DFT results

Within PBE+D3(BJ), a 2D form of 3R-niobium disulfide (3 layers) is found to have a work function φ of 6.07 eV. Within PBEsol, the (001) surface of CaBi2 (Cmcm, #63) (11.3 Å film) is found to have a work function φ of 3.82 eV. The (111) surface of fluorite-type cobalt disilicide (6.2 Å film) was studied in PBE, where its work function φ equals 5.17 eV. Measurements on CoSi2 (Fm-3m) find a work function of 4.4 eV. The (0001) surface of LiAg2 (P-3m1, #164) (13.7 Å film) was studied in PBE, where its work function φ equals 3.98 eV. A neutral Ta vacancy defect in a sheet of TaS2 (tantalum disulfide) (36-atom cell) was studied in PBEsol, where its work function φ equals 6.01 eV. Within WC, the (110) surface of Fe3Si (Fm-3m) (7.8 Å film) is found to have a work function φ of 4.65 eV. A 2D form of B2CTe (R3m, #160) (2 layers) was studied in PBEsol (remark: doubtful), where its work function φ equals 3.25 eV. Within PBE, the (10-10) surface of Hf2TiC3 (P-3m1, #164) (11.2 Å film) is found to have a work function φ of 3.59 eV. A thin (110)-oriented layer of TiFe (about 12 Å thick) was studied in PBEsol, where its work function φ equals 4.53 eV. The (001) surface of rutile manganese dioxide (4.3 Å film) was studied in PBE (remark: not the ground state), where its work function φ equals 5.40 eV. Experiment gives MnO2 (β, P42/mnm) a work function of 5.38 eV (pyrolytic, high vacuum after heat treatment). Within RPBE, the (110) surface of LiPd2Sn (Fm-3m, #225) (9.0 Å film) is found to have a work function φ of 4.11 eV. Within LDA, a thin (0001)-oriented layer of Ti3Pb (about 10 Å thick, with Sn for the outermost Pb) (remark: doubtful) is found to have a work function φ of 4.48 eV. Within RPBE, the (110) surface of delta-titanium hydride (Fm-3m, #225) (7.7 Å film) is found to have a work function φ of 2.55 eV. The (110) surface of Ta2Nb3CN4 (I4/mmm, #139) (4.4 Å film) was studied in r2SCAN, where its work function φ equals 3.22 eV. The (010) surface of TaNb2CN2 (Imm2) (8.8 Å film) was studied in PBEsol, where its work function φ equals 3.26 eV. Within r2SCAN, the (100) surface of Pd2GeSi (Pmn2_1, #31) (6.9 Å film) is found to have a work function φ of 4.53 eV. A thin (010)-oriented layer of FeNiB (about 8 Å thick ({100} on the underlying tetragonal axes)) was studied in r2SCAN, where its work function φ equals 3.80 eV. Within PBE, the (010) surface of YbBiSb (Amm2) (9.1 Å film) is found to have a work function φ of 3.66 eV. The (101) surface of PtAu (P4/mmm, #123) (9.1 Å film) was studied in PBEsol, where its work function φ equals 5.32 eV. Within r2SCAN, the (010) surface of TaNbP2 (Pc, #7) (4.7 Å film) is found to have a work function φ of 4.60 eV. Within RPBE, the (10-10) surface of NbReSi (P-62m, #189) (11.9 Å film) is found to have a work function φ of 4.05 eV. Within PBEsol, the (100) surface of TiVO4 (Pmn2_1, #31) (7.4 Å film) is found to have a work function φ of 4.73 eV. The (11-20) surface of AgCu2 (P-3m1, #164) (6.7 Å film) was studied in PBEsol, where its work function φ equals 4.36 eV. Within r2SCAN, the (100) surface of LaPd2Ge2 (I4/mmm, #139) (8.7 Å film) is found to have a work function φ of 4.00 eV. The (0001) surface of InCu3O2 (R-3m, #166) (9.7 Å film) was studied in BLYP (remark: doubtful), where its work function φ equals 4.29 eV. Within LDA, the (100) surface of CuAl5 (Cmmm, #65) (3.9 Å film) is found to have a work function φ of 4.25 eV. A 2D form of TlGaSeTe (R3m, #160) (3 layers) was studied in rev-vdW-DF2 (remark: doubtful), where its work function φ equals 4.26 eV. The (100) surface of CaNiZnP2 (I-4m2, #119) (7.7 Å film) was studied in PBE, where its work function φ equals 3.57 eV. Within LDA, a (100) film of MnP (about 8 Å thick, with As for the outermost P) is found to have a work function φ of 4.70 eV. The (010) surface of SrCaSi (Pnma, #62) (4.9 Å film) was studied in PBEsol, where its work function φ equals 2.11 eV. Within PBEsol, a thin (010)-oriented layer of TiMo (about 12 Å thick ({110} on the underlying cubic axes)) is found to have a work function φ of 4.62 eV. Within PBEsol, the (001) surface of ZrTiSi4 (P2/c, #13) (6.4 Å film) is found to have a work function φ of 4.20 eV.